Calculated properties

ScTi4N4 in I4/m
functional: r2SCAN meta-GGA
elastic shear modulus: 153 GPa
Young's modulus: 375 GPa

MgZr3Tc8 in P3m1
functional: r2SCAN meta-GGA
elastic shear modulus: 46 GPa
Young's modulus: 129 GPa

HfMo2O5 in Cmcm
functional: r2SCAN+U
elastic shear modulus: 55 GPa
Young's modulus: 149 GPa

La3RhAu5In3 in P3m1
functional: r2SCAN meta-GGA
elastic shear modulus: 21 GPa
Young's modulus: 57 GPa